DFT results

r2SCAN gives Ca3SnF2 (Cmcm) (+1.6% biaxial strain in the (001) plane, other dimensions held) (remark: doubtful) an ε(0) of 22.8.
r2SCAN+D3(BJ) predicts that RbNaMgO2 (No. 15) (under biaxial strain of +1.5% in the (001) plane) has an ε(0) of 10.8.
SG4 gives Rb2PoI6 (No. 87) an ε(0) of 10.5.
r2SCAN+D3(BJ)-ATM gives LaBi2O4Br (No. 123) (-0.8% uniaxial strain parallel to [100]) an ε(0) of 29.2.
r2SCAN+D3(BJ) predicts that MgZnY4O8 (No. 216) has an ε(0) of 13.9.
PBEsol predicts that CdZn3SeTe3 (No. 38) (remark: doubtful) has an ε(0) of 12.1.
r2SCAN+D3(BJ) gives MgCaO2 (No. 166) ((0001) plane strained biaxially by -2.4%, remaining dimensions unchanged) an ε(0) of 10.9.
N12 predicts that InPS3Se (P1) has an ε(0) of 8.8.
PBEsol gives LiHg2AlSe4 (No. 82) (under biaxial strain of +1% in the (110) plane) (remark: doubtful) an ε(0) of 14.5.
PBEsol predicts that Cu2ZnZrSe4 (No. 121) (+4.5% shear, axes [001] and [100]) (remark: doubtful) has an ε(0) of 13.7.
r2SCAN gives Cs2CaCd2Te4 (No. 12) an ε(0) of 10.6.
r2SCAN gives CsRbAu2O4 (No. 38) an ε(0) of 6.2.
Experiment gives CaSnO3 (perovskite, Pnma) a static permittivity of 14 (ceramic, 293 K, at 1 MHz). PBEsol predicts that CaSnO3 (R-3) has an ε(0) of 11.0.
PBEsol gives CsClF6 (No. 148) (under biaxial strain of -1.6% in the (0001) plane) an ε(0) of 8.8.
PBEsol predicts that SrMgO4 (No. 5) has an ε(0) of 9.0.
LDA predicts that KNaMg2As2 (No. 99) (remark: doubtful) has an ε(0) of 15.1.
PBEsol gives Cu2InGaW4O16 (No. 5) (remark: doubtful) an ε(0) of 21.7.
PBEsol gives LiIrSe2 (No. 166) (remark: doubtful: two programs disagree under PBEsol) an ε(0) of 36.6.
PBEsol gives SrAl2TiO6 (No. 148) an ε(0) of 16.9.
r2SCAN gives La4Se3SPo2 (Cm) an ε(0) of 16.5.
PBEsol gives BaSrCa2O2Te2 (No. 156) (under biaxial strain of +1.2% in the (0001) plane) an ε(0) of 13.1.
r2SCAN predicts that Ga2Se2Te (I41md) (-1% uniaxial strain along [001]) has an ε(0) of 8.8.
r2SCAN gives Ba4Zr3PbO12 (No. 229) an ε(0) of 45.9.
PBEsol gives wolframite InTaO4 (+0.5% uniaxial strain parallel to [010]) an ε(0) of 18.1.
PBEsol predicts that K2MgH3F (No. 71) (under biaxial strain of -1% in the (001) plane) has an ε(0) of 7.4.
PBEsol predicts that SrMg2AsP (No. 156) (1/1 SL) has an ε(0) of 14.7.
r2SCAN gives zircon LuVO4 (+1% uniaxial strain parallel to [110]) an ε(0) of 11.6.
r2SCAN+D3(BJ) gives FrKBr2 (No. 166) an ε(0) of 5.1.
r2SCAN+D3(BJ)-ATM predicts that ordered In0.8Ga0.2P (No. 82) (remark: doubtful) has an ε(0) of 12.4.
PBEsol gives SrAl2S4 (I422) (+0.8% biaxial strain in the (110) plane) an ε(0) of 9.6.
PBEsol predicts that Ba2HgO2Br2 (No. 12) (-1.2% uniaxial strain parallel to [001]) has an ε(0) of 10.4.
PBEsol gives CsLiTeBr4Cl2 (No. 5) an ε(0) of 8.8.